Calculated properties

| Crystal | System | Functional | Remark | log10 of the equilibrium site occupancy (fraction of sites) by the intact molecule at 250 °C, neglecting reactions |
|---|---|---|---|---|
| clean (0001) facet of Ru | bis(ethylcyclopentadienyl)ruthenium adsorbed on a full inhibitor layer of CF3COOH (bound by CF3COOH → C2O2F3* + ½ H2; 6.3 per nm²), A = 1.57 nm², P = 10 Pa | transition-state theory on r2SCAN+rVV10 | not checked against measurements; with estimated vibrations | -7.0 |
| Cu2O(100) with 5.6 bridging OH/nm² (model of native copper oxide) | (2,4-dimethylpentadienyl)(ethylcyclopentadienyl)ruthenium adsorbed, A = 1.43 nm², P = 10 Pa | transition-state theory on rev-vdW-DF2//r2SCAN+rVV10 | not checked against measurements; crowded by its periodic images | -6.0 |
| methylated a-SiO2 (SiOCH model) with 2.8 Si-CH3 and 1.4 OH per nm² | (1,3-cyclohexadiene)(p-cymene)ruthenium adsorbed on a full inhibitor layer of bis(dimethylamino)dimethylsilane (bound by SiMe2(NMe2)2 + H* → SiC4H12N* + C2H7N; 0.7 per nm²), A = 1.45 nm², P = 10 Pa | transition-state theory on ωB97M-V//r2SCAN+rVV10 | not checked against measurements; one patch of a glass that a learned potential made; the slab may have a lower form; with estimated vibrations | -6.4 |
| clean (110) facet of W | dicarbonyl(methylcyclopentadienyl)(nitrosyl)molybdenum adsorbed on a full inhibitor layer of bis(dimethylamino)dimethylsilane (bound by SiMe2(NMe2)2 → SiC4H12N* + C2H6N*; 1.3 per nm²), less one molecule per cell,, A = 1.48 nm², P = 10 Pa | transition-state theory on rev-vdW-DF2//r2SCAN+rVV10 | not checked against measurements; with estimated vibrations | 0.0 |